Pb₆S₃SeTe₂ (No. 12), +1% biaxial strain in the (100) plane | DFT (LDA) | energy relative to the unstrained cell: 1.910 meV/atom | mean in-plane stress, positive in tension: 1.093 GPa
ordered Mg₀.₅Zn₀.₅SnO₃ (No. 146), +2% biaxial strain in the (0001) plane, other dimensions held | rigid-ion Morse (force field) | energy relative to the unstrained cell: 10.82 meV/atom | mean in-plane stress, positive in tension: 7.264 GPa
ordered Si₀.₅Ge₀.₅ (No. 9), -2% biaxial strain in the (010) plane | CHGNet 0.3.0 (machine-learned potential) | energy relative to the unstrained cell: 3.306 meV/atom | mean in-plane stress, positive in tension: -1.231 GPa
cadmium silicon arsenide (No. 160), +2.4% biaxial strain in the (0001) plane, other dimensions held | PET-MAD-S 1.6 (machine-learned potential) | energy relative to the unstrained cell: 11.64 meV/atom | mean in-plane stress, positive in tension: 2.983 GPa